First-principles data

With r2SCAN ΔSCF on HSE06 geometries, we obtain for a Si atom (bonded to 4 C at 1.79 to 1.94 Å; 1.8 Å from the defect's centre; 1.1 Å into the 4H-SiC from the interface) at a C dangling bond (backed by three Si) (charge -1; 1.2 Å into the 4H-SiC from the interface) in a stack of SiO2/4H-SiC(1-100) interface (remark: atoms' shifts narrowly missed their lab check; one small model of the interface; the frozen core made Si's shifts 12% too large in test molecules) a Si 2p XPS peak shift toward higher binding energy relative to the mean line inside defect-free 4H-SiC of -0.86 eV.
With PBEsol ΔSCF on HSE06 geometries, we obtain for a Si atom (bonded to 4 O at 1.59 to 1.66 Å; 2.4 Å into the amorphous SiO2 from the Si/SiO2 interface at the channel's lower face) in a stack of Al2O3/SiO2/Si(001) (remark: atoms' shifts narrowly missed their lab check; one small model of the interface; the frozen core made Si's shifts 12% too large in test molecules; includes this model's interface dipole) a Si 2p XPS peak shift towards higher binding energy from the average position inside the elemental silicon of 3.77 eV, a Si 2p binding energy shift without final-state screening, measured from the average line inside the silicon of 1.81 eV and a final-state screening component of the Si 2p XPS shift from the mean line in the bulk-like region of the Si of 1.96 eV.
With PBEsol ΔSCF on HSE06 geometries, we obtain for a Si atom (bonded to 4 O at 1.59 to 1.73 Å; 3.2 Å from the defect's centre; 0.9 Å into the amorphous SiO2 from the interface) at an O vacancy (charge +2; 3.5 Å into the amorphous SiO2 from the interface) in a stack of m-HfO2(001)/a-SiO2 heterostructure (remark: atoms' shifts narrowly missed their lab check; one small model of the interface; includes a wider rearrangement of the stack; atoms move off their sites; the frozen core made Si's shifts 12% too large in test molecules) a defect-induced shift in the Si 2p binding energy of the same atom of 1.28 eV, an initial-state component of the Si 2p CLS vs. the same atom in the defect-free cell of 1.42 eV and a Si 2p chemical shift due to final-state effects, relative to the same atom in the defect-free system of -0.14 eV.
With PBEsol ΔSCF on HSE06 geometries, we obtain for a Si atom (bonded to 4 O at 1.61 to 1.63 Å; 5.2 Å from the defect's centre; 1.4 Å into the amorphous SiO2 from the interface) at interstitial H (charge -1; 0.7 Å into the amorphous SiO2 from the interface) in a stack of film of SiO2 on (001) Si0.75Ge0.25 fully strained to Si (remark: atoms' shifts narrowly missed their lab check; one small model of the interface; the alloy is an ordered stand-in; the frozen core made Si's shifts 12% too large in test molecules) a defect-induced shift in the Si 2p binding energy of the same atom of -0.28 eV, an initial-state component of the Si 2p CLS vs. the same atom in the defect-free cell of -0.27 eV and a Si 2p chemical shift due to final-state effects, relative to the same atom in the defect-free system of -0.01 eV.
With r2SCAN ΔSCF on HSE06 geometries, we obtain for a Si atom (bonded to 2 N at 1.75 to 1.78 Å and 2 Si at 2.32 to 2.33 Å; 1.2 Å into the Si from the interface) in a stack of Si4O5N2 on (001) silicon (remark: atoms' shifts narrowly missed their lab check; one small model of the interface; the frozen core made Si's shifts 12% too large in test molecules) a Si 2p XPS peak shift towards higher binding energy from the average position inside the elemental silicon of 1.30 eV.
With r2SCAN ΔSCF on HSE06 geometries, we obtain for a Si atom (bonded to 1 H at 1.52 Å, 1 O at 1.72 Å and 3 Si at 2.36 to 2.44 Å; bonded to the added H; 0.4 Å into the Si from the interface) at interstitial H (charge -1; 0.1 Å into the Si from the interface) in a stack of SiO2 on Si(110) (remark: atoms' shifts narrowly missed their lab check; one small model of the interface; the frozen core made Si's shifts 12% too large in test molecules) a defect-induced shift in the Si 2p binding energy of the same atom of -0.92 eV.
With r2SCAN ΔSCF, we obtain for a substitutional selenium dopant neighboring a substitutional aluminum dopant in Si-I (charge +1, atom: Si with 3 Si at 2.35 to 2.36 Å and 1 Se at 2.48 Å, 2.5 Å from the defect) (remark: such values missed their lab check; one k-point can split like atoms by about 0.3 eV; the frozen core may make Si's shifts 10 to 20% too large) a Si 2p core-level shift relative to the perfect crystal of 1.17 eV, an initial-state term of ΔEB(Si 2p) (defective minus perfect crystal) of 1.23 eV and a screening contribution to the Si 2p binding-energy shift with respect to the pristine crystal of -0.06 eV.
With HSE06 ΔSCF, we obtain for a Si atom (bonded to 2 N at 1.74 to 1.79 Å and 2 Si at 2.39 to 2.40 Å; 0.7 Å into the Si from the interface) in a stack of Si2N2O on (001) silicon (remark: atoms' shifts narrowly missed their lab check; one small model of the interface; the frozen core made Si's shifts 12% too large in test molecules) a Si 2p XPS peak shift towards higher binding energy from the average position inside the elemental silicon of 1.62 eV.